Simulation summary

Formula  System  Functional  Remark  Quadrupole coupling C_Q of ⁶⁷Zn [MHz]
low-density a-InGaZnO₄ model with ρ = 5.24 g·cm⁻³  Zn atom (bonded to 5 O at 2.00 to 2.27 Å) (the higher in coupling of 2 such), undefected host, quenched structure no. 6  r2SCAN with semicore states  such values missed their lab check; a learned potential made the glass  29.6
amorphous In-Ga-Zn-O (In:Ga:Zn = 1:1:2)  Zn atom (bonded to 4 O at 1.94 to 2.19 Å), undefected host, quenched structure no. 2  HSE06 on r2SCAN geometries  such values missed their lab check; a learned potential made the glass  26.0
amorphous In-Ga-Zn-O (In:Ga:Zn = 5:1:6)  Zn atom (bonded to 4 O at 1.90 to 2.03 Å), undefected host, quenched structure no. 3  LAK on r2SCAN geometries  such values missed their lab check; a learned potential made the glass  -19.6